Computed values

Task: estimate the DFT (PBEsol) result for the Mn impurity in a Σ7 [-111](321) symmetric tilt boundary of FCC Rh (1.23 solute atoms/nm²) (remark: the same calculation in r2SCAN missed its lab check).
Answer: segregation energy at the most stable site, relative to the most stable site in bulk Rh (negative = bound) 0.00 eV